Calculated properties

ErFe2Si2 in I4/mmm, +1% biaxial strain in the (001) plane by DFT-PBEsol => atomic volume 14.5 A^3/atom